amorphous In-Ga-Zn oxide (In:Ga:Zn = 2:1:1), O atom (bonded to 3 In and 1 Ga at 1.91 to 2.51 Å), defect-free, quenched sample 2 by LAK on r2SCAN geometries (remark: such values missed their lab check; a learned potential made the glass) => ¹⁷O QCC (C_Q) -2.55 MHz
w-aluminium nitride, B_Al–V_Al complex, lowest-energy structure taken separately for each charge by DFT (r2SCAN) (remark: not checked against measurements) => trap level E_t − E_v (2−/1−) 1.97 eV, pressure coefficient of the energy separation from the VBM up to the (-1/-2) level 10 meV/GPa, d[E_C − ε(-1/-2)]/dP 32 meV/GPa
180° wall with an (100) wall plane in the polar o-phase (Pca2_1) of ZrO2, with the tetragonal pattern reversed and the polar layers in register, at -2% biaxial strain across the polar axis by r2SCAN+rVV10 => average zirconium bond length within a domain 2.143 Å, mean bond length of Zr at the wall 2.154 Å, ⟨d(Zr)⟩, saddle point of wall motion 2.145 Å
amorphous SiCN:H with a hydrogen content of 39 at.% (simulation cell Si36N22C28H54), reaction Si-H + NH3 → Si-NH2 + H2 of one molecule with one Si-H bond, cleavage of one 1.5 Å bond chosen for a low-lying transition state, between an attacked Si bonded to 2 H, 1 N and 1 C and a leaving H bonded to 1 Si by r2SCAN on r2SCAN+rVV10 geometries (remark: not checked against measurements; the glass is a bond-switching model) => reactant complex energy with respect to the isolated molecule and the empty glass -0.21 eV
amorphous InGaZnO4, In atom (neighbours O at 2.07, 2.12, 2.13, 2.14 and 2.36 Å; nearest metal Zn at 3.20 Å; 2.57 Å from the defect) at an O vacancy (charge +2; the missing O was bonded to 1 In, 1 Ga and 1 Zn; nearest metals Zn at 2.3 Å, In at 2.6 Å, Ga at 2.7 Å, Zn at 3.2 Å and In at 3.4 Å) by LAK ΔSCF on r2SCAN geometries (remark: not checked against measurements; a learned potential made the glass; without the cell's charged background, about 0.2 eV higher per unit of positive charge) => ΔE_B(In 3d) with respect to the pristine-film In average 0.19 eV
the aqueous conversion of [Co(C7H6N2)(H2O)5]²⁺ (octahedral, quartet, ligand bound by 1 ring N, protonated at ring N) to [Co(C7H6N2)(H2O)4]²⁺ (trigonal bipyramidal, quartet, ligand bound by 1 ring N, protonated at ring N), balanced by liquid water; ligand, in any protonation state: benzimidazole by r2SCAN-D4/SMD//B3LYP-D4 with no outer waters (remark: not checked against measurements) => ΔG° at 25 °C 20.2 kJ/mol
neutral Li atom interacting with a neutral Au atom in vacuum, lowest electronic state found, classical scattering, repulsive part of the potential, vs. center-of-mass energy by scalar-relativistic LDA (remark: not checked against measurements) => MTCS at 100 eV 2.17 Å², MTCS at 300 eV 1.19 Å², MTCS at 1000 eV 0.542 Å², MTCS at 3000 eV 0.230 Å²
wurtzite Al0.67Sc0.33N with 8.33% Gd on the cation sublattice, fully relaxed, single Al28Sc16Gd4N48 SQS by DFT-PBEsol (remark: the same calculation in r2SCAN+rVV10 missed its lab check) => k_t² 23.1 %
Mo on B's site in free-standing monolayer h-BN by rev-vdW-DF2 (remark: the electrons may not be bound; the conduction band edge is a weakly bound state; such values missed their lab check) => trap depth E_c − E_t (1−/0) 0.00 eV
bare W(110) surface, (cyclopentadienyl)trimethoxohafnium adsorbed on a full inhibitor layer of bis(dimethylamino)dimethylsilane (bound by SiMe2(NMe2)2 → SiC4H12N* + C2H6N*; 1.3 per nm²), less one molecule per cell,, 1.48 nm² supercell by optB88-vdW//r2SCAN+rVV10 (remark: not checked against measurements) => molecular ΔE_ads (negative for binding) -2.26 eV
bare, unpassivated (100) TiN, surface Ti atom (bonded to 5 N, and to F of the adsorbate; level with the adsorbate-free surface's top heavy atom; one of 4 alike) beside the adsorbed product of the step MoF6 → MoF5* + F*, at a coverage of 0.86/nm² by RPBE ΔSCF on r2SCAN+rVV10 geometries (remark: its lab check passed, but had no case like this; the program warned about the relaxation's electronic state; may be in another magnetic state; its calibration, in a metal, may not carry over; the product may have lower forms; may include a change of magnetic state) => titanium 2p3/2 electron binding energy below the Fermi level after calibration against a single experimental peak 454.46 eV
amorphous In-Zn oxide (In:Zn = 1:3), O atom (bonded to 2 In and 2 Zn; 2.72 Å from the defect) at interstitial H (charge -1; as H on metal; nearest metals Zn at 1.7 Å, Zn at 1.7 Å, In at 2.6 Å, Zn at 2.8 Å and Zn at 3.0 Å) by LAK on r2SCAN geometries (remark: such values missed their lab check; a learned potential made the glass; usually not the lowest form at this charge; includes a lasting rearrangement of the glass) => ¹⁷O QCC (C_Q) 2.98 MHz
amorphous multicomponent oxide with In, Ga and Zn cations in a mole ratio of 5:1:6, Zn atom (bonded to 4 O; 3.64 Å from the defect) at an O vacancy holding one H (charge +1; as H on metal; the missing O was bonded to 1 In, 1 Ga and 1 Zn; nearest metals Ga at 1.8 Å, Zn at 2.0 Å, In at 2.5 Å, Zn at 3.3 Å and In at 3.8 Å) by HSE06 on r2SCAN geometries (remark: such values missed their lab check; a learned potential made the glass; the sign means little, as η is near 1) => ⁶⁷Zn NQCC (C_Q) 21.7 MHz
gas-phase reaction TeMe(NMe2) → TeMe + NMe2 by a collision-limit estimate on CCSD(T)//PBE0-D3(BJ) (remark: not checked against measurements; spin-orbit coupling is treated only roughly) => log10 of an upper bound on the high-pressure rate constant in s⁻¹ at 200 °C -0.6, log10 of an upper bound on the high-pressure rate constant in s⁻¹ at 300 °C 2.8, log10 of an upper bound on the high-pressure rate constant in s⁻¹ at 400 °C 5.1
amorphous SiO2 with 4.1 OH/nm², bis(ethylcyclopentadienyl)ruthenium adsorbed on a full inhibitor layer of butyl(dimethylamino)dimethylsilane (bound by SiMe2(nBu)(NMe2) + H* → SiC6H15* + C2H7N; 2.1 per nm²), 1.45 nm² supercell by ωB97M-V//r2SCAN+rVV10 (remark: not checked against measurements; one patch of a glass that a learned potential made; the slab has a lower form) => molecular ΔE_ads (negative for binding) -0.86 eV
gas-phase reaction MoOCl3 → MoOCl2 + Cl by PBE0-D3(BJ) => enthalpy of reaction at 298 K 325.8 kJ/mol, reaction entropy ΔS at T = 298 K and p = 1 bar 128 J/(mol K)
tantalum disilicide in P6222, Pt_Ta center by DFT-PBEsol (remark: not checked against measurements) => ΔE_f relative to the most stable Pt site (Ta-rich limit set by E_f = 0 for a native defect) 3.38 eV, ΔE_f relative to the most stable Pt site (Si-rich limit set by E_f = 0 for a native defect) 0.00 eV, formation energy relative to the most stable Pt site, at the midpoint of the chemical potential range 0.27 eV
Ge(SiH3)(OH)2-SiH3 + HO2⁻ reaction in aqueous solution (Ge–Si bond oxidation, SiGe cluster model), 1 M etchant, +4 explicit H2O, multi-step oxidation by PBE0-D3(BJ)/SMD//B3LYP-D4 (remark: this method missed its lab check; ωB97M-V's barriers for Ge and SiGe are far above those from measured etch rates) => maximum Gibbs energy rise from the reactants or any minimum to a later transition state at 25 °C 22.6 kJ/mol, log10 of the Eyring rate constant per bond (s⁻¹) at 25 °C and 1 M etchant 8.8
a single H adatom on bare rutile TiO2(110) by rev-vdW-DF2 (remark: not checked against measurements; depends on the slab's thickness) => ΔE_ads from the free atom (negative = exothermic) -2.761 eV
the gas-phase reaction NHBr2 → NBr2 + H by PBE0-D3(BJ) (remark: not checked against measurements) => bond dissociation enthalpy at 298 K 329.2 kJ/mol, reaction entropy ΔS_r (298 K, 1 bar) 111 J/(mol K)
thermal ALD recipe for Al3Ta that doses TaI5 and then AlH3(N(CH3)3) onto the Al-terminated Al3Ta(110) substrate, doses: 10 Pa for 2 s then 100 Pa for 10 s, with 5 s purges by a mean-field microkinetic model on RPBE//rev-vdW-DF2 (worse than guessing on published processes) (remark: this model missed its lab check; growth from the precursor alone may be false; some by-products' volatility is assumed; saturation is unsure, as dense layers rebuild the surface; no growth of Al3Ta; that may be false, as this functional puts deposition too far uphill; the co-reactant alone keeps depositing its own metal; not yet steady) => net Al GPC at 100 °C 0.34 atoms/nm², net Ta GPC at 100 °C 0.11 atoms/nm²
NiAl(110)/C/NiAl(110) sandwich (CsCl-type NiAl, 6.9 C atoms per nm²), layers listed bottom to top, close-packed directions aligned by RPBE (remark: the same calculation in r2SCAN missed its lab check; an idealized interface; a lower structure may exist) => work of separation for the easiest cleavage plane 2.11 J/m²
the aqueous conversion of [TiO(C2H3O2)(OH)2(H2O)2]⁻ (octahedral, singlet, ligand bound by 1 carboxyl O) to [Ti(C2H3O2)(OH)4]⁻ (trigonal bipyramidal, singlet, ligand bound by 1 carboxyl O), balanced by liquid water; ligand, in any protonation state: acetate by ωB97M-V/SMD//B3LYP-D4 with 12 explicit outer waters and a learned potential's vibrations (remark: not checked against measurements; unsure by about 10 kJ/mol) => ΔG° at 25 °C 12.0 kJ/mol
SiH(SiH3)2-H + H2O (aqueous Si–H cleavage, H3PO4-assisted, Si cluster model), 1 M etchant, +3 explicit H2O, direct reaction, no adduct formed by r2SCAN-D4/SMD//B3LYP-D4 (remark: this method missed its lab check; the change with temperature is unreliable) => log10 of the Eyring rate constant per bond (s⁻¹) at 80 °C and 1 M etchant -5.7, log10 of the Eyring rate constant per bond (s⁻¹) at 160 °C and 1 M etchant -4.1